Computed values

r²SCAN gives wurtzite AlN with B on 16.7% of the cation sites and Lu on 16.7% of the cation sites (stress-free, one quasi-random Al32B8Lu8N48 cell, single domain) (remark: not checked against measurements) an e33 of 1.63 C/m², an e31 of -0.60 C/m², an e15 of -0.21 C/m² and a piezoelectric modulus e31,f of a laterally clamped film of -1.29 C/m².
r²SCAN gives wurtzite AlN alloyed with Mg and Ge at 12.5% and 12.5% of the cation sites, respectively (stress-free, one quasi-random Al36Mg6Ge6N48 cell, single domain) (remark: not checked against measurements) an e33 of 1.36 C/m², an e31 of -0.55 C/m², an e15 of -0.31 C/m² and a piezoelectric modulus e31,f of a laterally clamped film of -0.94 C/m².
r2SCAN+rVV10 predicts that calcium-doped HfO2 in the polar Pca2_1 phase, Ca on 6.25% of cation sites with compensating V_O on 3.12% of O sites ((111) film at 0% biaxial strain, one quasi-random Hf30Ca2O62 cell, single domain, axis 1 the long one and 3 along the polarization as counted from fluorite) (remark: not checked against measurements) has an e33 of -1.15 C/m², an e31 of -1.11 C/m², an e32 of -1.40 C/m², an e15 of -0.17 C/m² and an e24 of 0.53 C/m².
LDA predicts that wurtzite GaN with 33.3% In on the cation sublattice ((0001) film at 0% biaxial strain, one quasi-random Ga32In16N48 cell, single domain) (remark: not checked against measurements) has an e33 of 0.98 C/m², an e31 of -0.53 C/m², an e15 of -0.37 C/m² and a piezoelectric modulus e31,f of a laterally clamped film of -0.83 C/m².
r2SCAN+rVV10 predicts that wurtzite BeO with Zn on 4.17% of the cation sites (stress-free, one quasi-random Be46Zn2O48 cell, single domain) (remark: not checked against measurements) has an e33 of 0.34 C/m², an e31 of -0.21 C/m², an e15 of -0.08 C/m² and a piezoelectric modulus e31,f of a laterally clamped film of -0.27 C/m².
r2SCAN+rVV10 predicts that polar orthorhombic (Pca2_1) Hf0.5Zr0.5O2, Si on 3.12% of cation sites, uncompensated O vacancies on 3.12% of O sites (stress-free, one quasi-random Zr16Hf15SiO62 cell, single domain, axis 1 the long one and 3 along the polarization as counted from fluorite) (remark: not checked against measurements) has an e33 of -1.27 C/m², an e31 of -1.53 C/m², an e32 of -1.73 C/m², an e15 of -0.20 C/m² and an e24 of 0.59 C/m².
r²SCAN gives wurtzite AlN with 25% Sc on the cation sublattice ((0001) film at -3% biaxial strain, one quasi-random Al36Sc12N48 cell, single domain) (remark: not checked against measurements) an e33 of 1.32 C/m², an e31 of -0.78 C/m², an e15 of -0.48 C/m² and a piezoelectric modulus e31,f of a laterally clamped film of -1.31 C/m².
PBEsol predicts that polar orthorhombic ZrO2 with Ge substituting for 6.25% of the cations ((001) film at -2% biaxial strain, one quasi-random Zr30Ge2O64 cell, single domain, axis 1 the long one and 3 along the polarization as counted from fluorite) (remark: not checked against measurements) has an e33 of -1.19 C/m², an e31 of -1.30 C/m², an e32 of -2.18 C/m², an e15 of -0.13 C/m² and an e24 of 0.98 C/m².
PBEsol gives polar orthorhombic ZrO2 with Ti substituting for 6.25% of the cations ((111) film at -2% biaxial strain, one quasi-random Zr30Ti2O64 cell, single domain, axis 1 the long one and 3 along the polarization as counted from fluorite) (remark: not checked against measurements) an e33 of -2.12 C/m², an e31 of -1.47 C/m², an e32 of -2.14 C/m², an e15 of -0.26 C/m² and an e24 of 0.86 C/m².
r²SCAN predicts that scandium-doped ZrO2 in the polar Pca2_1 phase, Sc on 6.25% of cation sites with compensating V_O on 1.56% of O sites ((111) film at 0% biaxial strain, one quasi-random Zr30Sc2O63 cell, single domain, axis 1 the long one and 3 along the polarization as counted from fluorite) (remark: not checked against measurements) has an e33 of -1.18 C/m², an e31 of -1.60 C/m², an e32 of -1.71 C/m², an e15 of -0.25 C/m² and an e24 of 0.72 C/m².
PBEsol predicts that Y- and W-codoped o-ZrO2 (Pca2₁), Y at 12.5% and W at 6.25% of the cation sublattice (stress-free, one quasi-random Zr26Y4W2O64 cell, single domain, axis 1 the long one and 3 along the polarization as counted from fluorite) (remark: not checked against measurements) has an e33 of -1.74 C/m², an e31 of -1.95 C/m², an e32 of -1.85 C/m², an e15 of -0.30 C/m² and an e24 of 0.72 C/m².
HSE06 predicts that polar orthorhombic Hf0.5Zr0.5O2 with Ti substituting for 6.25% of the cations (stress-free, one quasi-random Hf15Zr15Ti2O64 cell, single domain, axis 1 the long one and 3 along the polarization as counted from fluorite) (remark: not checked against measurements) has an e33 of -1.71 C/m², an e31 of -2.96 C/m², an e32 of -2.03 C/m², an e15 of -0.55 C/m² and an e24 of 0.53 C/m².
r²SCAN predicts that wurtzite GaN alloyed with Li and Hf at 2.08% and 4.17% of the cation sites, respectively (stress-free, one quasi-random Ga45Hf2LiN48 cell, single domain) (remark: not checked against measurements) has an e33 of 0.85 C/m², an e31 of -0.42 C/m², an e15 of -0.27 C/m² and a piezoelectric modulus e31,f of a laterally clamped film of -0.65 C/m².
r²SCAN predicts that calcium-doped ZrO2 in the polar Pca2_1 phase, Ca on 3.12% of cation sites with compensating V_O on 1.56% of O sites ((111) film at -1% biaxial strain, one quasi-random Zr31CaO63 cell, single domain, axis 1 the long one and 3 along the polarization as counted from fluorite) (remark: not checked against measurements) has an e33 of -1.48 C/m², an e31 of -1.35 C/m², an e32 of -1.87 C/m², an e15 of -0.20 C/m² and an e24 of 0.70 C/m².
PBEsol predicts that lanthanum-doped Hf0.5Zr0.5O2 in the polar Pca2_1 phase, La on 6.25% of cation sites with compensating V_O on 1.56% of O sites ((111) film at -3% biaxial strain, one quasi-random Hf15Zr15La2O63 cell, single domain, axis 1 the long one and 3 along the polarization as counted from fluorite) (remark: not checked against measurements) has an e33 of -2.06 C/m², an e31 of -0.55 C/m², an e32 of -1.98 C/m², an e15 of 0.12 C/m² and an e24 of 0.91 C/m².
PBEsol predicts that polar orthorhombic HfO2 with Ce substituting for 6.25% of the cations ((001) film at +1% biaxial strain, one quasi-random Hf30Ce2O64 cell, single domain, axis 1 the long one and 3 along the polarization as counted from fluorite) (remark: not checked against measurements) has an e33 of -1.71 C/m², an e31 of -2.02 C/m², an e32 of -1.52 C/m², an e15 of -0.34 C/m² and an e24 of 0.59 C/m².